Ag2Mg3Rh in P4/mmm; DFT-r2SCAN; DOS within ~0.2 eV of E_F 0.283 states/eV per atom; Drude plasma energy ħω_p averaged over directions 6.255 eV; ħω_p,ab 6.148 eV; Drude ħω_p (c-axis component) 6.464 eV; direction-averaged ρλ 12.62 10⁻¹⁶ Ω m²; ρλ perpendicular to the c-axis 12.79 10⁻¹⁶ Ω m²
C2Hf3P in P-3m1; DFT-HSE06; DOS within ~0.2 eV of E_F 0.153 states/eV per atom
HfNi2Si2 in I4/mmm, on the lattice of TiNi2Si2; DFT-HSE06; DOS within ~0.2 eV of E_F 0.406 states/eV per atom
Ag2GaSrZn in Imm2; DFT-r2SCAN; DOS within ~0.2 eV of E_F 0.422 states/eV per atom; Drude plasma energy ħω_p averaged over directions 5.114 eV; direction-averaged ρλ 14.58 10⁻¹⁶ Ω m²
AgRh2Y3 in P4/mmm, +1.5% biaxial strain in the (001) plane; DFT-r2SCAN (remark: doubtful); DOS within ~0.2 eV of E_F 0.695 states/eV per atom; energy relative to the unstrained structure 3.162 meV atom⁻¹
AlCTa2 MAX phase, +1.2% biaxial strain in the (10-10) plane; PBEsol+SOC; DOS within ~0.2 eV of E_F 0.372 states/eV per atom
CoZnZr in Cmcm, +0.8% uniaxial strain along [001]; DFT-HSE06; DOS within ~0.2 eV of E_F 0.419 states/eV per atom; energy relative to the unstrained structure 0.465 meV atom⁻¹; uniaxial stress (+ tensile, − compressive) 1.269 GPa
Ni2AuCu in P4/mmm; DFT-HSE06; DOS within ~0.2 eV of E_F 0.278 states/eV per atom; spin polarization around the Fermi energy -16.75 %; largest local magnetic moment (spin contribution) 0.973 Bohr magnetons
TiMn2Ga in Fm-3m, -2.4% biaxial strain in the (001) plane; DFT-r2SCAN (remark: doubtful); DOS within ~0.2 eV of E_F 0.763 states/eV per atom; average Fermi velocity 3.826 10⁵ m/s; spin polarization around the Fermi energy -21.51 %; largest local magnetic moment (spin contribution) 3.155 Bohr magnetons; energy relative to the unstrained structure 6.084 meV atom⁻¹; ⟨σ_∥⟩ (tension positive) -2.352 GPa
CoIr3W2 in R-3m, on the lattice of Nb2CoIr3; DFT-r2SCAN; DOS within ~0.2 eV of E_F 0.981 states/eV per atom; spin polarization around the Fermi energy -36.17 %; largest local magnetic moment (spin contribution) 1.855 Bohr magnetons
alpha-Ti in P6_3/mmc, +3% shear strain between [11-20] and [1-100]; DFT-HSE06; DOS within ~0.2 eV of E_F 0.581 states/eV per atom; average Fermi velocity 4.115 10⁵ m/s; energy relative to the unstrained structure 2.504 meV atom⁻¹; shear stress 1.733 GPa
CuMo2Rh in I4/mmm; r2SCAN+rVV10; DOS within ~0.2 eV of E_F 1.064 states/eV per atom; average Fermi velocity 3.470 10⁵ m/s